Simulation summary

At the PBEsol level, BeHg₃STe₃ in Amm2, no. 38 shows a lowest optical phonon at the zone centre (negative if imaginary) of 21.66 cm⁻¹.